Computed values

amorphous SiO2 terminated with free OH groups at 1.4 per nm², etch step (*O)3Si(OH) + H2O(g) + H2O(g) → (*O)2Si(OH)2 + *OH + H2O(g) (H2O breaking the Si-O back bond, with a second H2O as the proton's relay), reaction site: Si, initial bonds to O: 1.62, 1.63, 1.65 and 1.66 Å, bond broken: 1.66 Å, cell area: 1.45 nm² by transition-state theory on HSE06-D3(BJ)//r²SCAN+rVV10 (remark: r2SCAN+rVV10 missed its lab check on barriers; one patch of a glass that a learned potential made; one site of one small amorphous model; the barrier may be largely the molecule's release from another site; the surface is metastable, as it has a lower form) -> log10 of the rate constant of crossing the barrier in s⁻¹ (from the adsorbed state, 25 °C) 4.7, log10 of the rate constant of crossing the barrier in s⁻¹ (from the adsorbed state, 250 °C) 7.8, log10 of the rate constant of crossing the barrier in s⁻¹ (from the adsorbed state, 600 °C) 9.4